SrCaAl4O8 in Imm2 / HSE06 / lattice constant a: 8.009 Å / lattice constant b: 8.929 Å / lattice constant c: 4.997 Å
Re₃MoO₁₂ in Pmmm, No. 47, point defect Ta_{Re} (site 1 of 2), 1 in 6 / r²SCAN / lattice constant a: 3.825 Å / lattice constant b: 5.341 Å / lattice constant c: 10.69 Å / mean distance from the doped site to its 6 nearest neighbours: 1.959 Å / change in volume per atom: 1.702 %
Sn₅Si₇ in Pmm2, No. 25 / r²SCAN / lattice constant a: 4.158 Å / lattice constant b: 4.160 Å / lattice constant c: 17.89 Å
FeRh₄Ni in Pm, No. 6 / r²SCAN / lattice constant a: 2.680 Å / lattice constant b: 4.255 Å / lattice constant c: 7.071 Å / density: 11.04 g/cm³ / mean distance to the nearest neighbour: 2.611 Å / mean distance from Fe to its 12 nearest neighbours: 2.644 Å
MgCd2Zn2O5 in Cm, Ga substituting for Cd (site 1 of 2), 1 in 10 / r²SCAN / lattice constant a: 11.10 Å / lattice constant b: 3.343 Å / lattice constant c: 8.241 Å / mean distance from the doped site to its 4 nearest neighbours: 1.878 Å / change in volume per atom: -1.023 %
Ru₂O₅ in C2/c, No. 15 / r²SCAN / lattice constant a: 12.19 Å / lattice constant b: 4.675 Å / lattice constant c: 5.261 Å
Mg₁₁YCu in C2/m, No. 12 / r²SCAN / lattice constant a: 5.728 Å / lattice constant b: 14.18 Å / lattice constant c: 7.600 Å / β of the conventional cell: 110.9 °
Mg2VNi9 in P4/mmm, Ta substituting for V, 1 in 4 / r²SCAN / lattice constant a: 3.583 Å / lattice constant c: 10.75 Å / mean distance from the doped site to its 12 nearest neighbours: 2.533 Å / change in volume per atom: 0.913 %
NaHgF₃ in R3c, No. 161 / HSE06 / lattice constant a: 5.861 Å / lattice constant c: 15.32 Å / density: 6.135 g/cm³ / mean distance to the nearest neighbour: 2.261 Å / shortest distance between two atoms: 2.256 Å
Mg₃ZnO₄ in Imm2, No. 44, point defect Ga_{Zn}, 1 in 4 / r²SCAN / lattice constant a: 3.501 Å / lattice constant b: 16.95 Å / lattice constant c: 6.032 Å / mean distance from the doped site to its 5 nearest neighbours: 1.981 Å / change in volume per atom: 1.060 %
TaW₄Mo₄, (100)-oriented film, about 10 Å thick (on the ordered crystal's own axes) / PBEsol / lattice constant a: 3.153 Å / lattice constant b: 9.467 Å / mean distance to the nearest neighbour: 2.634 Å / height between the outermost atoms: 7.696 Å
ScAu₈Ga₂ in C2/m, No. 12 / PBEsol / lattice constant a: 14.89 Å / lattice constant b: 3.879 Å / lattice constant c: 6.754 Å / density: 15.61 g/cm³ / mean distance to the nearest neighbour: 2.764 Å / β of the conventional cell: 106.3 °
ZrV2SnSe8 in C2 / r2SCAN+D3(BJ) / lattice constant a: 12.10 Å / lattice constant b: 7.389 Å / lattice constant c: 6.243 Å / density: 5.613 g/cm³ / mean distance to the nearest neighbour: 2.543 Å / β of the conventional cell: 90.13 °
SnGe4O9 in C2 / r²SCAN / lattice constant a: 7.386 Å / lattice constant b: 11.50 Å / lattice constant c: 4.659 Å
Mg₃CdSn₂O₆ in Pm, No. 6, point defect Cu_{Sn} (4-fold site), 1 in 4 / r²SCAN / lattice constant a: 6.642 Å / lattice constant b: 4.153 Å / lattice constant c: 6.680 Å / mean distance from the doped site to its 4 nearest neighbours: 1.995 Å / change in volume per atom: -1.207 %
lutetium tantalate (LuTaO₄) in P2/c, No. 13, point defect Se_{O} (4-fold site), 1 in 16 / HSE06 / lattice constant a: 5.088 Å / lattice constant b: 5.931 Å / lattice constant c: 5.400 Å / mean distance from the doped site to its nearest neighbour: 2.489 Å / change in volume per atom: 8.547 %